Relaxed structures from a DFT study of these cases:
- a Ga vacancy with added 3 H near the interface of amorphous Al2O3 on β-Ga2O3(-201)
- a Ga vacancy near the interface of amorphous Al2O3 on β-Ga2O3(-201)

They can include metastable forms and reference structures, such as a clean host or a free molecule. Learned potentials proposed many of the starting structures, and made any amorphous part.

A periodic cell (Al48Ga59H3O162), relaxed in r2SCAN:
272
Lattice="10.5862 0 0 0.3246 10.5813 0 0 0 25.3893" pbc="T T T"
Al 0.45 9.953 0.017
Ga 5.964 8.696 0.118
Ga 3.672 6.676 0.203
Ga 9.871 2.275 0.333
Ga 7.821 0.157 0.411
Ga 1.682 4.255 0.43
O 3.371 4.874 0.816
O 5.441 6.958 0.783
O 7.595 9.093 1.038
O 0.977 2.692 1.082
O 0.385 5.532 1.068
O 4.757 9.967 1.101
O 9.584 0.485 1.173
O 3.876 1.927 1.233
O 6.205 4.03 1.152
O 8.378 6.147 1.16
O 6.646 1.444 1.264
O 2.607 7.707 1.281
O 10.479 8.507 1.304
O 1.843 10.448 1.306
O 8.815 3.398 1.411
Ga 6.459 5.897 2.007
Ga 4.34 3.774 2.07
Ga 2.075 1.619 2.219
Ga 1.032 7.202 2.232
Ga 8.687 8.042 2.181
Ga 3.209 9.294 2.155
Ga 5.07 0.806 2.411
Ga 7.271 2.908 2.474
Ga 9.383 4.961 2.47
Ga 10.836 10.133 2.616
O 4.944 5.32 3.111
O 2.765 3.225 3.156
O 7.121 7.373 3.154
O 3.316 0.405 3.291
O 5.506 2.537 3.33
O 9.892 6.733 3.258
O 7.671 4.648 3.353
O 2.069 6.049 3.416
O 4.289 8.209 3.41
O 1.486 8.852 3.392
O 0.628 1.092 3.485
O 9.26 9.462 3.455
O 6.455 10.273 3.513
O 8.325 1.778 3.6
O 10.521 3.946 3.568
Ga 3.789 6.509 3.921
Ga 5.99 8.551 4.005
Ga 10.009 2.281 4.142
Ga 1.661 4.374 4.053
Ga 7.795 0.114 4.159
Ga 3.191 0.557 5.144
Ga 9.755 6.911 5.13
Ga 5.384 2.664 5.187
Ga 7.577 4.785 5.199
Ga 1.372 8.992 5.223
O 4.892 0.979 5.727
O 9.278 5.233 5.731
O 0.855 7.314 5.732
O 3.062 9.463 5.734
O 7.078 3.104 5.75
O 3.689 6.626 5.827
O 2.062 1.759 5.946
O 4.232 3.878 5.904
O 1.496 4.522 5.92
O 6.432 5.992 5.919
O 8.607 8.089 5.944
O 5.865 8.741 5.897
O 7.682 0.28 6.001
O 9.867 2.42 5.991
O 10.786 10.197 5.975
Ga 2.684 3.299 6.946
Ga 4.881 5.399 6.91
Ga 1.91 6.242 6.916
Ga 4.133 8.355 6.856
Ga 0.49 1.184 6.968
Ga 8.106 2.053 7.011
Ga 10.292 4.179 7.003
Ga 7.077 7.503 6.963
Ga 9.229 9.617 6.994
Ga 6.26 10.511 6.991
O 5.315 7.136 7.939
O 2.593 7.769 7.907
O 9.308 0.803 8.009
O 6.547 1.474 8.009
O 0.92 2.935 7.994
O 8.743 3.589 8.021
O 3.125 5.055 7.953
O 0.376 5.696 8.016
O 7.454 9.256 8.013
O 4.67 9.935 7.981
O 1.548 0.102 8.152
O 3.751 2.271 8.163
O 5.916 4.357 8.198
O 8.119 6.436 8.208
O 10.297 8.535 8.19
Ga 1.453 8.958 8.621
Ga 3.2 0.635 8.725
Ga 5.426 2.691 8.803
Ga 7.6 4.783 8.822
Ga 9.797 6.876 8.833
H 4.407 9.163 9.417
Ga 2.991 5.158 9.815
Ga 5.278 7.182 9.811
Ga 9.154 0.994 9.868
Ga 0.76 3.092 9.872
Ga 7.37 9.396 9.9
O 4.211 8.649 10.243
H 10.8 9.661 10.166
O 0.283 1.398 10.41
O 2.481 3.501 10.369
O 4.662 5.6 10.424
O 6.922 7.68 10.403
O 1.075 9.28 10.449
O 9.083 9.845 10.432
O 5.865 0.02 10.626
O 3.116 0.713 10.574
O 7.997 2.174 10.626
O 10.201 4.302 10.644
O 1.829 6.372 10.63
O 5.277 2.81 10.652
O 7.449 4.916 10.677
O 9.658 7.027 10.688
H 2.378 6.873 11.283
Ga 1.366 0.309 11.665
Ga 6.453 1.558 11.661
Ga 3.507 2.451 11.66
Ga 8.651 3.696 11.682
Ga 7.851 6.627 11.746
Ga 4.569 10.034 11.664
Ga 5.667 4.542 11.75
Ga 0.229 5.837 11.771
Ga 10.026 8.678 11.875
O 1.951 1.884 12.61
O 2.912 9.791 12.625
O 10.694 10.288 12.64
O 4.724 1.209 12.712
O 6.905 3.308 12.747
O 4.097 3.968 12.669
O 6.283 6.084 12.707
O 8.4 8.196 12.685
O 7.499 0.46 12.829
O 9.691 2.588 12.83
O 9.057 5.4 12.797
O 5.611 8.899 12.776
O 1.283 4.71 12.852
O 3.422 6.836 12.851
O 0.453 7.457 12.881
Ga 9.197 0.91 13.357
Ga 0.793 3.046 13.401
Ga 5.047 7.27 13.443
Ga 7.254 9.392 13.415
Ga 2.954 5.214 13.461
Al 2.768 9.716 14.368
Al 4.635 1.209 14.518
Al 6.856 3.379 14.546
Al 9.108 5.486 14.625
Al 0.534 7.605 14.643
O 4.428 10.143 14.931
O 6.267 1.757 15.002
O 1.274 0.225 15.133
O 8.514 3.861 15.093
O 2.146 8.229 15.139
O 9.057 0.977 15.189
O 0.708 2.903 15.223
O 5.635 4.529 15.209
O 10.743 5.935 15.162
O 2.845 5.037 15.272
O 7.987 6.678 15.325
O 5.306 7.385 15.296
O 7.22 9.505 15.252
O 3.496 2.303 15.357
O 9.96 8.745 15.414
Al 6.396 6.08 15.909
Al 1.832 1.694 15.994
Al 7.274 0.668 16.115
Al 4.03 3.895 16.096
Al 9.62 2.72 16.223
Al 5.525 9.056 16.156
Al 10.482 10.344 16.165
Al 8.432 8.296 16.427
Al 1.337 5.145 16.459
Al 2.327 8.313 16.938
O 5.617 0.134 17.065
O 0.082 1.358 17.121
O 7.949 2.24 17.085
O 10.456 4.154 17.198
O 8.691 10.194 17.233
O 1.489 6.789 17.34
O 6.72 8.083 17.333
O 3.928 9.048 17.261
O 2.624 4.175 17.444
O 6.896 5.251 17.387
O 2.579 1.031 17.543
O 1.018 9.444 17.455
O 5.068 3.509 17.664
O 9.285 7.193 17.706
Al 4.068 0.143 17.916
Al 6.945 3.405 18.09
Al 1.056 0.417 18.28
Al 8.174 5.948 18.355
Al 3.793 4.118 18.725
Al 0.308 7.432 18.677
Al 7.77 0.552 18.804
Al 10.185 4.108 18.925
O 8.431 4.262 18.988
Al 6.602 8.281 19.104
O 6.597 1.919 19.176
O 10.685 5.75 19.551
O 2.08 7.904 19.637
O 4.339 0.447 19.668
O 4.16 5.565 19.662
O 7.452 6.812 19.717
O 4.902 8.345 19.715
O 7.519 9.643 19.703
O 9.118 0.693 19.885
O 0.435 2.877 19.867
O 10.277 8.589 19.919
O 1.144 0.174 19.953
O 3.468 2.945 20.008
Al 3.588 7.178 20.111
Al 5.187 2.067 20.28
Al 1.917 3.073 20.817
Al 1.208 9.104 20.847
Al 4.387 9.716 20.795
Al 10.506 1.279 20.893
Al 9.032 9.612 20.853
O 5.795 3.724 20.974
Al 5.014 5.304 21.337
Al 0.311 5.831 21.296
Al 7.968 6.502 21.386
O 1.647 4.667 21.668
O 9.224 5.247 21.836
O 4.069 6.866 21.802
O 2.891 9.433 21.771
O 8.623 8.039 21.919
O 10.578 10.247 21.919
O 5.372 1.48 21.98
O 1.557 1.827 21.953
O 0.882 7.332 22.003
O 6.392 6.244 22.078
O 5.516 9.323 22.09
O 9.477 2.217 22.235
O 8.123 10.553 22.32
Al 6.139 0.074 22.743
Al 5.592 3.143 22.759
O 4.277 4.42 22.773
Al 5.466 7.646 22.822
Al 8.876 3.745 22.889
Al 9.244 0.653 23.205
Al 2.633 4.769 23.163
O 7.18 3.712 23.489
Al 3.088 9.415 23.555
Al 1.727 1.726 23.673
Al 0.959 7.377 23.733
Al 8.609 8.303 23.664
O 6.902 7.972 23.991
O 3.042 0.536 24.104
O 2.05 3.413 24.147
O 2.17 6.135 24.218
O 9.846 7.051 24.24
O 4.249 8.159 24.191
O 1.511 8.958 24.264
O 0.225 1.037 24.356
O 5.26 2.427 24.409
O 9.74 4.151 24.408
O 9.397 9.737 24.402
O 6.188 10.506 24.503
O 8.247 1.683 24.677
Al 4.477 0.981 25.14
Al 6.81 2.89 25.138
Al 9.568 5.666 25.291

A periodic cell (Al48Ga59H3O162), relaxed in r2SCAN:
272
Lattice="10.5862 0 0 0.3246 10.5813 0 0 0 25.3893" pbc="T T T"
Al 0.461 9.939 0.022
Ga 5.972 8.683 0.121
Ga 3.681 6.66 0.205
Ga 9.884 2.256 0.34
Ga 7.834 0.143 0.415
Ga 1.695 4.235 0.442
O 3.385 4.856 0.81
O 5.453 6.941 0.776
O 7.61 9.074 1.031
O 0.991 2.669 1.082
O 6.216 4.013 1.147
O 0.401 5.515 1.066
O 4.768 9.95 1.099
O 9.597 0.469 1.174
O 3.889 1.908 1.231
O 8.393 6.133 1.157
O 6.658 1.429 1.258
O 2.616 7.693 1.277
O 10.494 8.492 1.304
O 1.855 10.43 1.307
O 8.825 3.384 1.405
Ga 6.471 5.88 2.003
Ga 4.355 3.756 2.069
Ga 2.089 1.597 2.223
Ga 1.048 7.184 2.237
Ga 8.701 8.023 2.182
Ga 3.222 9.274 2.161
Ga 5.082 0.786 2.411
Ga 7.284 2.89 2.472
Ga 9.396 4.943 2.472
Ga 10.852 10.111 2.622
O 2.781 3.205 3.148
O 4.958 5.3 3.108
O 7.135 7.353 3.147
O 3.331 0.384 3.294
O 5.52 2.517 3.324
O 7.679 4.63 3.343
O 9.91 6.713 3.256
O 2.089 6.024 3.408
O 4.306 8.185 3.404
O 1.504 8.832 3.396
O 0.644 1.07 3.486
O 9.273 9.443 3.454
O 6.473 10.251 3.503
O 8.342 1.757 3.591
O 10.539 3.92 3.556
Ga 3.804 6.487 3.928
Ga 6.006 8.53 4.004
Ga 10.025 2.26 4.143
Ga 1.678 4.35 4.052
Ga 7.809 0.096 4.159
Ga 9.785 6.876 5.134
Ga 3.213 0.526 5.153
Ga 5.401 2.635 5.183
Ga 7.581 4.759 5.19
Ga 1.404 8.959 5.235
O 4.92 0.947 5.714
O 7.097 3.073 5.737
O 9.286 5.195 5.701
O 0.888 7.277 5.724
O 3.095 9.429 5.734
O 3.712 6.589 5.827
O 4.249 3.824 5.929
O 1.518 4.475 5.91
O 6.447 5.955 5.936
O 8.643 8.055 5.949
O 5.904 8.704 5.889
O 7.709 0.256 6
O 2.082 1.715 5.965
O 9.888 2.383 5.991
O 10.818 10.162 5.991
Ga 4.883 5.364 6.922
Ga 1.934 6.195 6.914
Ga 4.167 8.34 6.88
Ga 0.526 1.138 6.995
Ga 8.122 2.026 7.001
Ga 2.703 3.25 6.98
Ga 10.301 4.138 6.968
Ga 7.109 7.469 6.962
Ga 9.265 9.579 7.002
Ga 6.285 10.485 6.981
O 0.357 5.657 7.945
O 5.336 7.114 7.935
O 2.628 7.727 7.901
O 9.331 0.781 8.01
O 6.567 1.451 8.015
O 0.932 2.907 7.988
O 8.751 3.562 8.013
O 3.137 5.006 7.955
O 7.5 9.234 7.998
O 4.746 9.878 7.976
O 1.581 0.035 8.187
O 3.744 2.178 8.21
O 5.923 4.323 8.204
O 8.141 6.423 8.232
O 10.328 8.501 8.22
Ga 1.489 8.881 8.664
Ga 3.261 0.497 8.757
Ga 5.417 2.66 8.796
Ga 7.608 4.763 8.812
Ga 9.848 6.825 8.854
Ga 0.756 3.143 9.846
Ga 2.906 5.228 9.834
Ga 5.235 7.219 9.78
Ga 9.137 1.027 9.851
Ga 7.385 9.4 9.862
H 10.788 9.667 10.15
O 0.264 1.448 10.394
O 2.478 3.503 10.383
O 4.628 5.623 10.409
O 1.68 6.408 10.406
O 6.856 7.734 10.424
O 9.074 9.88 10.439
O 4.027 8.492 10.473
O 1.063 9.313 10.477
O 5.871 0.034 10.596
O 3.083 0.615 10.633
O 7.996 2.209 10.629
O 10.179 4.335 10.613
O 5.256 2.803 10.657
O 7.424 4.938 10.669
O 9.607 7.069 10.701
H 3.363 7.932 10.927
Ga 1.297 0.37 11.605
Ga 0.355 5.922 11.646
Ga 4.656 10.057 11.601
Ga 6.463 1.607 11.655
Ga 3.5 2.495 11.667
Ga 8.664 3.759 11.684
Ga 5.653 4.586 11.711
Ga 7.857 6.652 11.726
Ga 10.002 8.71 11.879
O 1.961 1.845 12.637
H 2.636 8.642 12.587
O 10.683 10.337 12.637
O 4.685 1.205 12.706
O 6.883 3.335 12.738
O 4.086 4.026 12.671
O 6.273 6.12 12.697
O 8.384 8.229 12.699
O 2.798 9.613 12.718
O 7.492 0.505 12.83
O 9.706 2.63 12.823
O 1.291 4.749 12.816
O 9.036 5.433 12.783
O 5.597 8.973 12.817
O 3.412 6.971 12.909
O 0.48 7.527 12.885
Ga 9.19 0.964 13.357
Ga 0.811 3.084 13.385
Ga 2.942 5.303 13.431
Ga 7.262 9.438 13.429
Ga 5.084 7.309 13.458
Al 4.621 1.259 14.516
Al 6.844 3.421 14.534
Al 2.747 9.772 14.531
Al 9.096 5.525 14.59
Al 0.511 7.647 14.655
O 4.411 10.201 14.947
O 6.25 1.797 14.994
O 8.502 3.904 15.077
O 1.25 0.306 15.16
O 9.047 1.022 15.19
O 0.703 2.975 15.216
O 5.628 4.574 15.203
O 2.836 5.095 15.25
O 10.727 5.974 15.152
O 2.116 8.27 15.202
O 3.48 2.353 15.347
O 7.983 6.714 15.327
O 5.314 7.428 15.311
O 7.212 9.549 15.264
O 9.943 8.79 15.428
Al 6.396 6.11 15.913
Al 1.813 1.778 16.022
Al 7.258 0.72 16.125
Al 4.019 3.947 16.073
Al 9.596 2.775 16.213
Al 5.53 9.091 16.179
Al 10.448 10.395 16.195
Al 1.315 5.173 16.438
Al 8.422 8.317 16.431
Al 2.298 8.335 17.014
O 5.602 0.17 17.069
O 0.068 1.422 17.131
O 7.927 2.296 17.058
O 10.436 4.194 17.198
O 8.682 10.246 17.244
O 6.719 8.121 17.345
O 3.909 9.09 17.264
O 2.609 4.191 17.416
O 6.885 5.281 17.392
O 1.457 6.802 17.356
O 1.002 9.504 17.462
O 2.569 1.083 17.552
O 5.056 3.536 17.65
O 9.269 7.213 17.713
Al 4.053 0.182 17.922
Al 6.928 3.43 18.085
Al 1.041 0.472 18.29
Al 8.168 5.96 18.361
Al 3.774 4.129 18.709
Al 0.28 7.423 18.695
Al 7.763 0.558 18.828
Al 10.174 4.115 18.926
O 8.42 4.274 18.989
Al 6.601 8.292 19.118
O 6.591 1.932 19.166
O 10.671 5.756 19.564
O 2.088 7.931 19.608
O 4.335 0.461 19.672
O 4.144 5.572 19.655
O 7.449 6.823 19.725
O 4.899 8.355 19.711
O 7.518 9.651 19.717
O 9.121 0.703 19.892
O 0.434 2.886 19.863
O 10.278 8.597 19.924
O 1.146 0.192 19.957
O 3.46 2.955 19.994
Al 3.585 7.188 20.11
Al 5.185 2.079 20.279
Al 1.915 3.078 20.818
Al 1.212 9.12 20.842
Al 4.39 9.724 20.796
Al 10.506 1.286 20.905
Al 9.035 9.616 20.868
O 5.791 3.729 20.968
Al 5.006 5.306 21.334
Al 0.306 5.827 21.309
Al 7.965 6.502 21.393
O 1.644 4.666 21.673
O 9.22 5.244 21.839
O 4.069 6.87 21.795
O 2.893 9.435 21.767
O 8.629 8.037 21.924
O 10.583 10.248 21.92
O 5.379 1.482 21.974
O 1.559 1.832 21.955
O 0.893 7.331 21.996
O 6.388 6.241 22.077
O 5.523 9.324 22.085
O 9.482 2.215 22.238
O 8.129 10.557 22.32
Al 6.144 0.075 22.743
Al 5.594 3.143 22.761
O 4.276 4.417 22.768
Al 5.469 7.646 22.823
Al 8.88 3.741 22.895
Al 9.248 0.651 23.215
Al 2.633 4.761 23.17
O 7.184 3.704 23.488
Al 3.095 9.41 23.555
Al 1.733 1.72 23.676
Al 0.971 7.373 23.729
Al 8.617 8.29 23.674
O 6.908 7.965 23.988
O 3.05 0.53 24.099
O 2.055 3.406 24.151
O 2.182 6.134 24.214
O 9.859 7.041 24.237
O 4.256 8.155 24.186
O 1.519 8.953 24.259
O 0.233 1.028 24.356
O 5.266 2.418 24.405
O 9.75 4.146 24.403
O 9.407 9.727 24.401
O 6.194 10.498 24.499
O 8.258 1.67 24.674
Al 4.487 0.969 25.14
Al 6.818 2.876 25.138
Al 9.585 5.655 25.292

A periodic cell (Al48Ga59H3O162), relaxed in r2SCAN:
272
Lattice="10.5862 0 0 0.3246 10.5813 0 0 0 25.3893" pbc="T T T"
Al 0.452 9.94 0.029
Ga 5.962 8.69 0.126
Ga 3.669 6.666 0.216
Ga 7.818 0.153 0.421
Ga 9.869 2.261 0.35
Ga 1.682 4.24 0.452
O 3.372 4.864 0.818
O 5.44 6.949 0.78
O 7.599 9.083 1.033
O 0.976 2.675 1.088
O 0.393 5.524 1.07
O 4.755 9.961 1.1
O 9.582 0.476 1.178
O 3.872 1.918 1.238
O 6.198 4.028 1.155
O 8.383 6.144 1.156
O 6.643 1.444 1.261
O 2.601 7.702 1.278
O 10.482 8.499 1.305
O 1.84 10.437 1.311
O 8.804 3.396 1.404
Ga 6.452 5.89 2.016
Ga 4.335 3.769 2.084
Ga 2.072 1.607 2.234
Ga 1.034 7.192 2.244
Ga 8.687 8.03 2.182
Ga 3.207 9.282 2.166
Ga 5.06 0.801 2.421
Ga 7.264 2.908 2.481
Ga 9.376 4.955 2.476
Ga 10.837 10.119 2.628
O 4.936 5.314 3.124
O 7.117 7.365 3.148
O 2.759 3.217 3.16
O 3.31 0.391 3.297
O 5.498 2.537 3.329
O 9.891 6.723 3.254
O 7.66 4.648 3.351
O 2.072 6.034 3.419
O 4.286 8.191 3.406
O 1.485 8.838 3.4
O 0.623 1.082 3.49
O 9.256 9.453 3.454
O 6.454 10.259 3.496
O 8.324 1.771 3.588
O 10.521 3.934 3.56
Ga 3.783 6.499 3.954
Ga 5.985 8.539 4.009
Ga 7.789 0.109 4.148
Ga 10.005 2.273 4.147
Ga 1.657 4.363 4.071
Ga 9.75 6.891 5.131
Ga 3.194 0.531 5.159
Ga 5.373 2.669 5.19
Ga 7.552 4.783 5.203
Ga 1.384 8.957 5.24
O 4.901 0.973 5.691
O 7.076 3.091 5.734
O 9.262 5.212 5.709
O 0.85 7.282 5.728
O 3.068 9.437 5.737
O 1.492 4.488 5.932
O 6.406 5.97 5.948
O 3.669 6.607 5.853
O 8.6 8.065 5.94
O 5.868 8.718 5.884
O 7.69 0.273 5.988
O 2.064 1.726 5.968
O 9.869 2.399 5.993
O 4.222 3.85 5.954
O 10.801 10.169 5.992
Ga 1.903 6.224 6.94
Ga 4.116 8.357 6.923
Ga 0.505 1.15 6.983
Ga 8.1 2.047 7.01
Ga 2.685 3.26 6.994
Ga 10.279 4.154 6.979
Ga 4.847 5.398 6.964
Ga 7.049 7.496 6.964
Ga 9.223 9.598 6.975
Ga 6.257 10.507 6.956
O 2.534 7.779 7.915
O 4.716 9.924 7.924
O 9.316 0.794 8.002
O 6.541 1.468 7.991
O 0.915 2.905 7.989
O 8.72 3.59 8.004
O 3.1 5.033 7.993
O 0.333 5.67 7.975
O 5.284 7.14 7.97
O 7.461 9.247 7.977
O 1.543 0.079 8.229
O 3.714 2.182 8.229
O 5.889 4.331 8.216
O 8.093 6.439 8.222
O 10.257 8.529 8.206
Ga 1.384 8.962 8.676
Ga 3.252 0.482 8.786
Ga 5.394 2.659 8.794
Ga 7.569 4.78 8.807
Ga 9.79 6.853 8.803
Ga 0.811 3.035 9.844
Ga 7.359 9.376 9.836
Ga 9.195 0.934 9.856
Ga 2.925 5.246 9.879
Ga 5.129 7.341 9.856
O 0.328 1.338 10.397
O 2.486 3.514 10.417
O 4.639 5.656 10.431
O 6.868 7.709 10.426
O 4.072 8.657 10.45
O 9.056 9.82 10.399
O 5.929 0.074 10.567
O 8.048 2.135 10.633
O 10.176 4.196 10.587
O 1.676 6.369 10.551
O 1.244 8.969 10.581
O 3.102 0.678 10.652
O 5.291 2.813 10.658
O 7.454 4.914 10.675
O 9.648 7.011 10.683
H 1.722 8.094 10.73
Ga 4.733 10.01 11.517
Ga 1.381 0.327 11.64
Ga 0.259 5.696 11.568
Ga 6.497 1.576 11.659
Ga 3.536 2.463 11.665
Ga 8.649 3.671 11.67
Ga 5.67 4.587 11.683
Ga 7.868 6.653 11.713
Ga 10.052 8.749 11.651
H 2.934 8.708 12.465
O 10.73 10.291 12.581
O 4.741 1.198 12.698
O 1.995 1.831 12.669
O 6.923 3.317 12.731
O 4.115 4.013 12.669
O 6.296 6.107 12.711
O 8.54 8.192 12.69
O 7.54 0.459 12.835
O 9.731 2.589 12.832
O 1.281 4.726 12.845
O 9.11 5.418 12.752
H 1.591 7.46 12.772
O 5.673 8.957 12.825
O 2.876 9.648 12.754
O 3.372 6.965 12.993
O 0.631 7.563 12.963
Ga 9.242 0.907 13.35
Ga 0.83 3.046 13.404
Ga 2.96 5.248 13.438
Ga 5.09 7.312 13.441
Ga 7.358 9.371 13.424
Al 4.654 1.232 14.498
Al 6.87 3.394 14.526
Al 9.115 5.508 14.573
Al 2.783 9.75 14.562
Al 0.534 7.645 14.804
O 6.28 1.773 14.988
O 4.448 10.18 14.967
O 8.527 3.892 15.061
O 1.274 0.291 15.162
O 9.081 1 15.188
O 0.73 2.966 15.236
O 5.646 4.541 15.195
O 10.735 5.96 15.161
O 3.512 2.325 15.348
O 2.846 5.058 15.257
O 7.999 6.697 15.307
O 5.33 7.41 15.305
O 2.147 8.263 15.264
O 7.255 9.515 15.268
O 9.951 8.787 15.466
Al 6.41 6.083 15.885
Al 1.844 1.76 16.021
Al 7.282 0.705 16.122
Al 4.042 3.92 16.077
Al 9.617 2.765 16.215
Al 5.552 9.076 16.176
Al 10.459 10.396 16.227
Al 1.33 5.138 16.449
Al 8.415 8.316 16.442
O 7.944 2.294 17.047
O 5.637 0.16 17.071
O 0.085 1.416 17.142
Al 2.327 8.329 17.09
O 10.444 4.185 17.206
O 1.443 6.793 17.348
O 3.941 9.085 17.286
O 8.7 10.247 17.256
O 2.62 4.174 17.428
O 6.894 5.272 17.377
O 6.732 8.116 17.353
O 1.02 9.506 17.48
O 2.594 1.075 17.556
O 5.068 3.528 17.655
O 9.268 7.204 17.714
Al 4.086 0.18 17.923
Al 6.941 3.421 18.078
Al 1.065 0.478 18.302
Al 8.163 5.953 18.36
Al 3.786 4.122 18.718
Al 0.269 7.41 18.697
Al 7.769 0.551 18.836
Al 10.177 4.11 18.933
O 8.422 4.27 18.987
Al 6.608 8.287 19.126
O 6.604 1.93 19.166
O 10.676 5.751 19.569
O 2.111 7.94 19.573
O 4.354 0.459 19.675
O 4.15 5.57 19.657
O 7.453 6.814 19.728
O 4.91 8.351 19.722
O 7.527 9.645 19.723
O 9.126 0.7 19.898
O 0.44 2.884 19.869
O 10.288 8.592 19.925
O 1.155 0.195 19.967
O 3.467 2.95 20.003
Al 3.595 7.187 20.116
Al 5.199 2.079 20.286
Al 1.921 3.076 20.826
Al 1.219 9.122 20.841
Al 4.399 9.725 20.8
Al 10.508 1.287 20.915
Al 9.042 9.613 20.877
O 5.797 3.729 20.973
Al 5.009 5.305 21.341
Al 0.307 5.823 21.317
Al 7.967 6.5 21.399
O 1.647 4.664 21.678
O 9.221 5.242 21.842
O 4.069 6.868 21.8
O 2.898 9.43 21.765
O 8.632 8.035 21.927
O 10.586 10.245 21.923
O 5.386 1.483 21.98
O 1.557 1.833 21.964
O 0.903 7.332 21.988
O 6.388 6.244 22.081
O 5.526 9.326 22.091
O 9.479 2.216 22.243
O 8.13 10.555 22.324
Al 6.147 0.076 22.752
Al 5.594 3.143 22.77
O 4.274 4.414 22.77
Al 5.468 7.649 22.831
Al 8.876 3.741 22.904
Al 9.247 0.652 23.224
Al 2.633 4.762 23.179
O 7.179 3.709 23.497
Al 3.092 9.415 23.558
Al 1.727 1.724 23.687
Al 0.971 7.378 23.726
Al 8.614 8.294 23.678
O 6.905 7.968 23.993
O 3.046 0.535 24.102
O 2.05 3.41 24.16
O 2.181 6.141 24.213
O 9.859 7.043 24.232
O 4.253 8.162 24.188
O 1.513 8.959 24.258
O 0.226 1.031 24.362
O 5.26 2.422 24.413
O 9.747 4.151 24.408
O 9.402 9.73 24.404
O 6.191 10.503 24.506
O 8.25 1.675 24.677
Al 4.479 0.974 25.151
Al 6.809 2.885 25.153
Al 9.579 5.663 25.296
